Calculated properties

At the RPBE-D3//r2SCAN+rVV10 level, CoCp2 adsorbed on hydroxylated monoclinic ZrO2(-111), with 4.5 bridging OH per nm² (coverage 0.75 per nm², intact) (remark: not checked against measurements) shows an adsorbate binding energy Eb (more negative = stronger binding) of -0.82 eV.
According to rev-vdW-DF2, NF₃ on the bare rhodium (111) surface (coverage 1.01 per nm², intact) (remark: the same calculation in r2SCAN+rVV10 missed its lab check; at best metastable, as a reacted form is lower in r2SCAN+rVV10) has an adsorbate binding energy Eb (more negative = stronger binding) of -0.45 eV.
At the r2SCAN+rVV10 level, CO on β-Si₃N₄(0001) with surface coverages of 6.0 NH₂/nm² and 6.0 NH/nm² (coverage 0.67 per nm², intact) (remark: not checked against measurements; at best metastable, as a reacted form is lower in r2SCAN+rVV10) shows an adsorbate binding energy Eb (more negative = stronger binding) of -0.17 eV.
At the rev-vdW-DF2 level, MoO₂Cl₂ adspecies on the Si termination of tetragonal MoSi₂(112) (remark: this method missed its lab check; some starts fell apart, so it may be short-lived) shows an adsorption energy ΔE_ads (exothermic negative) of -2.96 eV and a formation energy referenced to solid Mo and gas-phase HCl, H₂O and H₂ of -3.47 eV.
According to ωB97M-V//r2SCAN+rVV10, atomic Cl on GaN(0001) with NH₂ on 75% and NH₃ on 25% of the top Ga atoms (coverage 0.95 per nm²) (remark: not checked against measurements; the slab has an unscreened polarization field) has an adsorbate binding energy Eb (more negative = stronger binding) of -0.92 eV and a binding energy relative to ½ Cl₂ (negative = more stable than ½ Cl₂) of 0.33 eV.
At the RPBE//rev-vdW-DF2 level, atomic Cl adsorbed on Mo(110) (remark: the same calculation in rev-vdW-DF2 missed its lab check) shows an adsorption energy ΔE_ads (exothermic negative) of -3.83 eV and an E_f (vs. HCl(g), H₂(g)) of -1.63 eV.
At the rev-vdW-DF2 level, CH₃CH₂OH adsorbed on F-precovered Ir(111) with 11.6 F atoms per nm² (1.03 nm² cell) (remark: this method missed its lab check on clean surfaces) shows an adsorption energy ΔE_ads (exothermic negative) of -2.15 eV and an adsorption energy penalty vs. the clean surface (positive = weaker binding) of -1.36 eV.
According to r2SCAN+rVV10, SiH2(NHtBu)2 adsorbed on a free sheet of graphene (coverage 0.77 per nm², intact) (remark: not checked against measurements) has an adsorbate binding energy Eb (more negative = stronger binding) of -0.65 eV.
At the RPBE//rev-vdW-DF2 level, H₂ on (010)-oriented NiSi with a mixed Ni/Si terminating layer (crystal axes chosen so that b < a < c) (remark: the same calculation in rev-vdW-DF2 missed its lab check) shows an adsorption energy ΔE_ads (exothermic negative) of 0.11 eV.
At the optB88-vdW//rev-vdW-DF2 level, Cu(hfac)(vtms) adsorbed on Al-terminated θ-CuAl2(001) (hfac: hexafluoroacetylacetonate, vtms: vinyltrimethylsilane, SiC5H12) (remark: the same calculation in rev-vdW-DF2 missed its lab check) shows an adsorption energy ΔE_ads (exothermic negative) of -3.68 eV and a formation energy (against Cu(s), CH4(g), SiH4(g), H2O(g), HF(g) and H2(g)) of 8.87 eV.
According to r2SCAN+rVV10//rev-vdW-DF2, Al(EtCp)(CH3)2 adsorbed on Al/Ni-terminated NiAl(110) (remark: the same calculation in rev-vdW-DF2 missed its lab check) has an adsorption energy ΔE_ads (exothermic negative) of -1.60 eV and a reaction energy of formation from solid aluminum, gaseous CH₄ and gaseous H₂ of 7.60 eV.
According to r2SCAN+rVV10, the HfCl₄/AlN(10-10) adsorption system with a bare substrate (coverage 1.08 per nm², intact) (remark: not checked against measurements) has an adsorbate binding energy Eb (more negative = stronger binding) of -5.16 eV.
According to r2SCAN+rVV10, Co(CO)3(NO) adsorbed on amorphous HfO2 with 6.7 OH per nm² (coverage 0.84 per nm², intact) (remark: not checked against measurements; one small patch, and a learned potential made the glass) has an adsorbate binding energy Eb (more negative = stronger binding) of -0.69 eV.
According to rev-vdW-DF2, surface-bound Nb(CH₃)₃Cl₂ on silicon-terminated NbSi₂(10-12) (remark: this method missed its lab check) has an adsorption energy ΔE_ads (exothermic negative) of -1.72 eV and a formation energy referenced to solid Nb and gas-phase CH₄, HCl and H₂ of -0.45 eV.
According to r2SCAN+rVV10//rev-vdW-DF2, HCl adsorbed on Ru(0001) (remark: the same calculation in rev-vdW-DF2 missed its lab check; some starts fell apart, so it may be short-lived) has an adsorption energy ΔE_ads (exothermic negative) of -0.47 eV.
According to rev-vdW-DF2//r2SCAN+rVV10, NMe3 adsorbed on fluorinated α-Al2O3(0001), with 15.3 bridging F per nm² (coverage 0.73 per nm², intact) (remark: not checked against measurements) has an adsorbate binding energy Eb (more negative = stronger binding) of -0.37 eV.
At the RPBE-D3//r2SCAN+rVV10 level, F atom adsorbed on bare GaP(110) (coverage 0.80 per nm²) (remark: the same calculation in r2SCAN+rVV10 missed its lab check) shows an adsorbate binding energy Eb (more negative = stronger binding) of -3.46 eV and a binding energy relative to ½ F₂ (negative = more stable than ½ F₂) of -2.48 eV.
At the RPBE-D3//r2SCAN+rVV10 level, PhSH adsorbed on Si(100)-(2×1), with one OH and one H on each dimer, and every OH on the same side of the row (coverage 0.85 per nm², intact) (remark: not checked against measurements) shows an adsorbate binding energy Eb (more negative = stronger binding) of -0.62 eV.
At the rev-vdW-DF2//r2SCAN+rVV10 level, Si₀.₅Ge₀.₅(100)-(2×1) with Cl-capped dimers (one Cl per dimer atom) and adsorbed N₂H₄ (coverage 0.82 per nm², intact) (remark: not checked against measurements; one random arrangement of the alloy) shows an adsorbate binding energy Eb (more negative = stronger binding) of -0.67 eV.
According to rev-vdW-DF2, CoI₂ on the mixed cobalt/silicon-terminated CoSi (100) surface (remark: this method missed its lab check) has an adsorption energy ΔE_ads (exothermic negative) of -4.49 eV and a reaction energy of formation from solid cobalt, gaseous HI and gaseous H₂ of -3.41 eV.
At the rev-vdW-DF2 level, SiH2Cl2 adsorbed on Ru/Si-terminated CsCl-type RuSi(110) (remark: this method missed its lab check; some starts fell apart, so it may be short-lived) shows an adsorption energy ΔE_ads (exothermic negative) of -1.69 eV and an E_f [HCl(g)/SiH₄(g)/H₂(g) reference] of -3.28 eV.
According to r2SCAN+rVV10//rev-vdW-DF2, HF* on Si-terminated PtSi(011) (setting with b < a < c) (remark: the same calculation in rev-vdW-DF2 missed its lab check) has an adsorption energy ΔE_ads (exothermic negative) of -0.26 eV.
According to ωB97M-V//r2SCAN+rVV10, WF₆* on rutile SnO₂(110) fluorinated with 4.7 on-top and 4.7 bridging F per nm² (coverage 0.78 per nm², intact) (remark: not checked against measurements; depends on the slab's thickness) has an adsorbate binding energy Eb (more negative = stronger binding) of -0.37 eV.
According to CCSD(T)-corrected RPA+rSE//r2SCAN+rVV10, H₂O adsorbate on the (101) surface of α-cristobalite SiO₂ with a single silanol coverage of 4.9 per nm² (coverage 0.61 per nm², intact) (remark: this method missed its lab check) has an adsorbate binding energy Eb (more negative = stronger binding) of -0.68 eV.
According to rev-vdW-DF2, atomic Cl adsorbed on Si-terminated C54-TiSi2(111) precovered with 8.8 Br per nm² (1.36 nm² cell) (remark: this method missed its lab check on clean surfaces; the surface itself rearranges; an adsorbed state may be short-lived; the layer has a lower arrangement that the search missed; the search may have missed a lower arrangement of the layer; may include a further rebuilding of the surface; the layer is metastable) has an adsorption energy ΔE_ads (exothermic negative) of -2.96 eV and an adsorption energy penalty vs. the clean surface (positive = weaker binding) of 0.34 eV.
According to rev-vdW-DF2, CO adsorbed on bare θ-TaN(0001), ending in Ta (coverage 1.12 per nm², intact) (remark: the same calculation in r2SCAN+rVV10 missed its lab check; the surface is metastable, as it has a lower form) has an adsorbate binding energy Eb (more negative = stronger binding) of -2.78 eV.
At the r2SCAN+rVV10 level, H₂O on InP(100)-(2×2) whose top layer is P dimers, each capped by one H (coverage 0.72 per nm², intact) (remark: not checked against measurements) shows an adsorbate binding energy Eb (more negative = stronger binding) of -0.43 eV.
At the rev-vdW-DF2 level, SiCl₂ on the TiN(111) surface passivated by a complete layer of NH where the next N layer would be (coverage 1.08 per nm², intact) (remark: not checked against measurements; an idealized termination) shows an adsorbate binding energy Eb (more negative = stronger binding) of -2.26 eV.
At the HSE06-D3//r2SCAN+rVV10 level, the O₂/In₀.₅Ga₀.₅As(110) adsorption system with a bare substrate (coverage 0.69 per nm², intact) (remark: the same calculation in r2SCAN+rVV10 missed its lab check; the alloy is an ordered stand-in; a bond of the surface opens) shows an adsorbate binding energy Eb (more negative = stronger binding) of -0.74 eV.
At the rev-vdW-DF2 level, Hf(NMe2)4 adsorbed on bare CoSi2(111), ending in a Si-Co-Si trilayer (coverage 0.91 per nm², intact) (remark: not checked against measurements) shows an adsorbate binding energy Eb (more negative = stronger binding) of -3.28 eV.
According to RPA@PBEsol//r2SCAN+rVV10, SiCl4 adsorbed on bare bixbyite In2O3(111) (coverage 0.56 per nm², intact) (remark: not checked against measurements; at best metastable, as a reacted form is lower in r2SCAN+rVV10) has an adsorbate binding energy Eb (more negative = stronger binding) of -0.52 eV.
According to rev-vdW-DF2, CoH(PF₃)₄ on the mixed aluminum/cobalt-terminated CoAl (110) surface (remark: this method missed its lab check) has an adsorption energy ΔE_ads (exothermic negative) of -0.54 eV and a formation energy referenced to solid Co and gas-phase HF, PH₃ and H₂ of -8.23 eV.